Crystal & Functional & Remark & n-type barrier height [eV] & p-type barrier height [eV] \\
\hline
Os(0001)–monolayer WSSe (S side down) interface & r²SCAN+rVV10 with HSE06 band edges & this method failed a lab check: a barrier's change between two contacts, against spectra & 0.568 & 1.362 \\